Compound & Symmetry & Method & Result & experimental value \\
\hline
cadmium oxide (CdO) & P63/mmc & r2SCAN+rVV10 & ρ 7.04 g cm⁻³; cohesive energy 3.33 eV/atom & CdO (Fm-3m): density 8.11 g/cm³ (specific gravity); CdO (cubic, Fm-3m): cohesive energy 3.1916 eV per atom (0 K) \\
CaCoCrWSe6 & P1 & r2SCAN & ρ 6.08 g cm⁻³; energy relative to the most stable decomposition products 99 meV per atom; cohesive energy 4.19 eV/atom; N(EF) 0.29 per eV per atom & - \\
Zn2N & P-3m1 & r2SCAN & ρ 5.95 g cm⁻³; energy relative to the most stable decomposition products 89 meV per atom; cohesive energy 2.51 eV/atom; N(EF) 0.27 per eV per atom & - \\
BePd2Mn2 & Immm & r2SCAN & ρ 8.05 g cm⁻³; cohesive energy 3.92 eV/atom; N(EF) 0.407 per eV per atom & - \\
SrBr2F8 & I-4 & r2SCAN+rVV10 & ρ 3.96 g cm⁻³; energy relative to the most stable decomposition products -19 meV per atom; cohesive energy 2.98 eV/atom & - \\
Ru2MgO5 & Cm & r2SCAN & ρ 5.38 g cm⁻³; energy relative to the most stable decomposition products 206 meV per atom; cohesive energy 5.00 eV/atom & - \\
Sc2Ba3P4 & I41/acd & r2SCAN & ρ 3.74 g cm⁻³; energy relative to the most stable decomposition products 94 meV per atom; cohesive energy 4.44 eV/atom & - \\
RhMnCuO4 & Imma & r2SCAN+rVV10 & ρ 6.53 g cm⁻³; energy relative to the most stable decomposition products -9 meV per atom; cohesive energy 4.91 eV/atom & - \\